First-principles data

Task: estimate the r2SCAN result for the 193Ir Mössbauer spectrum of Li2TiTaIr2Ga2 [P-4m2].
Answer: ΔEQ(Ir) 0.64 mm/s, EFG Vzz (Ir) 3.83 ×10²¹ V/m² and (Vxx − Vyy)/Vzz at the Ir site 0.73

Q: What does r2SCAN give for the 197Au Mössbauer resonance in Mg3Au2Zn2 [No. 65]?
A: The ΔEQ(Au) is -1.30 mm/s, the EFG Vzz (Au) is -12.2 ×10²¹ V/m² and the (Vxx − Vyy)/Vzz at the Au site is 0.17.

Task: estimate the r2SCAN result for the 197Au Mössbauer spectrum of La2Ni3AuGe4 [P-4m2].
Answer: ΔEQ(Au) -0.46 mm/s, EFG Vzz (Au) -4.37 ×10²¹ V/m² and (Vxx − Vyy)/Vzz at the Au site 0.00

Task: estimate the r2SCAN result for the 193Ir Mössbauer resonance in Hf3IrC [No. 63].
Answer: ΔEQ(Ir) 5.37 mm/s, EFG Vzz (Ir) 32.5 ×10²¹ V/m² and (Vxx − Vyy)/Vzz at the Ir site 0.66

Task: estimate the r2SCAN result for the 197Au Mössbauer resonance in SrCaAu [No. 62].
Answer: ΔEQ(Au) -0.83 mm/s, EFG Vzz (Au) -7.67 ×10²¹ V/m² and (Vxx − Vyy)/Vzz at the Au site 0.38

Task: estimate the r2SCAN result for the 197Au Mössbauer resonance in ScZrRhAu [No. 99].
Answer: ΔEQ(Au) -0.98 mm/s, EFG Vzz (Au) -9.22 ×10²¹ V/m² and (Vxx − Vyy)/Vzz at the Au site 0.00

Q: What does r2SCAN give for the 193Ir Mössbauer resonance in W2NiIr [No. 25]?
A: The ΔEQ(Ir) is -0.94 mm/s, the EFG Vzz (Ir) is -6.09 ×10²¹ V/m² and the (Vxx − Vyy)/Vzz at the Ir site is 0.15.

Task: estimate the r2SCAN+rVV10 result for the 197Au Mössbauer spectrum of AuSH [Aem2].
Answer: ΔEQ(Au) -5.25 mm/s, EFG Vzz (Au) -49.1 ×10²¹ V/m² and (Vxx − Vyy)/Vzz at the Au site 0.21

Task: estimate the r2SCAN result for the 193Ir Mössbauer resonance in La2Ir2Sn [No. 15].
Answer: ΔEQ(Ir) 4.86 mm/s, EFG Vzz (Ir) 29.2 ×10²¹ V/m² and (Vxx − Vyy)/Vzz at the Ir site 0.71

Q: What does r2SCAN give for the 197Au Mössbauer resonance in LaAuOTe [No. 67]?
A: The ΔEQ(Au) is -3.03 mm/s, the EFG Vzz (Au) is -28.0 ×10²¹ V/m² and the (Vxx − Vyy)/Vzz at the Au site is 0.37.

Task: estimate the r2SCAN result for the 193Ir Mössbauer resonance in Ba2MnIr3O12 [No. 166].
Answer: ΔEQ(Ir) -3.75 mm/s, EFG Vzz (Ir) -23.9 ×10²¹ V/m² and (Vxx − Vyy)/Vzz at the Ir site 0.31

Q: What does r2SCAN give for the 193Ir Mössbauer resonance in IrPt2B2 [No. 12]?
A: The ΔEQ(Ir) is -0.44 mm/s, the EFG Vzz (Ir) is -2.85 ×10²¹ V/m² and the (Vxx − Vyy)/Vzz at the Ir site is 0.20.

Task: estimate the r2SCAN result for the 193Ir Mössbauer spectrum of NbIr4Zn3 [P4/mmm].
Answer: ΔEQ(Ir) -0.59 mm/s, EFG Vzz (Ir) -3.75 ×10²¹ V/m² and (Vxx − Vyy)/Vzz at the Ir site 0.29

Q: What does r2SCAN give for the 197Au Mössbauer resonance in La2Pd15Au2 [No. 166]?
A: The ΔEQ(Au) is 1.10 mm/s, the EFG Vzz (Au) is 10.4 ×10²¹ V/m² and the (Vxx − Vyy)/Vzz at the Au site is 0.00.

Task: estimate the r2SCAN result for the 197Au Mössbauer resonance in LaAu2Sb [No. 59].
Answer: ΔEQ(Au) 1.96 mm/s, EFG Vzz (Au) 17.7 ×10²¹ V/m² and (Vxx − Vyy)/Vzz at the Au site 0.53

Task: estimate the r2SCAN result for the 193Ir Mössbauer resonance in Sr2Ir [No. 12].
Answer: ΔEQ(Ir) 0.83 mm/s, EFG Vzz (Ir) 4.73 ×10²¹ V/m² and (Vxx − Vyy)/Vzz at the Ir site 0.95

Task: estimate the r2SCAN result for the 197Au Mössbauer resonance in La2Pd4AuSn3 [No. 115].
Answer: ΔEQ(Au) 1.69 mm/s, EFG Vzz (Au) 16.0 ×10²¹ V/m² and (Vxx − Vyy)/Vzz at the Au site 0.00

Task: estimate the r2SCAN result for the 197Au Mössbauer resonance in MnCu3Au3 [No. 176].
Answer: ΔEQ(Au) 0.63 mm/s, EFG Vzz (Au) 5.73 ×10²¹ V/m² and (Vxx − Vyy)/Vzz at the Au site 0.45

Task: estimate the r2SCAN result for the 197Au Mössbauer resonance in YAuSe2 [No. 113].
Answer: ΔEQ(Au) 1.05 mm/s, EFG Vzz (Au) 9.87 ×10²¹ V/m² and (Vxx − Vyy)/Vzz at the Au site 0.00

Task: estimate the r2SCAN result for the 193Ir Mössbauer resonance in TaRhIrPt [No. 47].
Answer: ΔEQ(Ir) -0.74 mm/s, EFG Vzz (Ir) -4.30 ×10²¹ V/m² and (Vxx − Vyy)/Vzz at the Ir site 0.87

Task: estimate the r2SCAN+rVV10 result for the 197Au Mössbauer resonance in RbKAu2Te2 [No. 164].
Answer: ΔEQ(Au) 4.19 mm/s, EFG Vzz (Au) 39.5 ×10²¹ V/m² and (Vxx − Vyy)/Vzz at the Au site 0.00

Q: What does r2SCAN give for the 193Ir Mössbauer resonance in Ba20Ru11IrO48 [No. 6]?
A: The ΔEQ(Ir) is 5.62 mm/s, the EFG Vzz (Ir) is 36.5 ×10²¹ V/m² and the (Vxx − Vyy)/Vzz at the Ir site is 0.00.

Task: estimate the r2SCAN result for the 193Ir Mössbauer resonance in NiIr [No. 12].
Answer: ΔEQ(Ir) 1.05 mm/s, EFG Vzz (Ir) 6.21 ×10²¹ V/m² and (Vxx − Vyy)/Vzz at the Ir site 0.78

Q: What does r2SCAN give for the 193Ir Mössbauer resonance in MgIrZnSi [No. 164]?
A: The ΔEQ(Ir) is -0.74 mm/s, the EFG Vzz (Ir) is -4.83 ×10²¹ V/m² and the (Vxx − Vyy)/Vzz at the Ir site is 0.00.

Q: What does r2SCAN give for the 197Au Mössbauer resonance in Zr4AuC2 [No. 63]?
A: The ΔEQ(Au) is 3.33 mm/s, the EFG Vzz (Au) is 28.0 ×10²¹ V/m² and the (Vxx − Vyy)/Vzz at the Au site is 0.87.

Q: What does r2SCAN give for the 193Ir Mössbauer spectrum of FeIr4Zn2Ge [P4/mmm]?
A: The ΔEQ(Ir) is 0.76 mm/s, the EFG Vzz (Ir) is 4.67 ×10²¹ V/m² and the (Vxx − Vyy)/Vzz at the Ir site is 0.55.

Q: What does r2SCAN+rVV10 give for the 197Au Mössbauer resonance in Ca4AuBi2 [No. 166]?
A: The ΔEQ(Au) is 0.02 mm/s.

Task: estimate the r2SCAN result for the 193Ir Mössbauer spectrum of ZrIr [P21/m].
Answer: ΔEQ(Ir) 1.27 mm/s, EFG Vzz (Ir) 8.10 ×10²¹ V/m² and (Vxx − Vyy)/Vzz at the Ir site 0.31

Q: What does r2SCAN give for the 197Au Mössbauer resonance in La2Pt3AuSi4 [No. 115]?
A: The ΔEQ(Au) is -0.99 mm/s, the EFG Vzz (Au) is -9.31 ×10²¹ V/m² and the (Vxx − Vyy)/Vzz at the Au site is 0.00.

Q: What does r2SCAN give for the 193Ir Mössbauer resonance in RbFeIrAs2 [No. 119]?
A: The ΔEQ(Ir) is 1.87 mm/s, the EFG Vzz (Ir) is 12.1 ×10²¹ V/m² and the (Vxx − Vyy)/Vzz at the Ir site is 0.01.

Task: estimate the r2SCAN result for the 197Au Mössbauer spectrum of Pd4AuSb [C2/m].
Answer: ΔEQ(Au) 1.74 mm/s, EFG Vzz (Au) 15.9 ×10²¹ V/m² and (Vxx − Vyy)/Vzz at the Au site 0.44

Task: estimate the r2SCAN result for the 193Ir Mössbauer resonance in Zr6IrSe2 [No. 189].
Answer: ΔEQ(Ir) 4.76 mm/s, EFG Vzz (Ir) 30.9 ×10²¹ V/m² and (Vxx − Vyy)/Vzz at the Ir site 0.00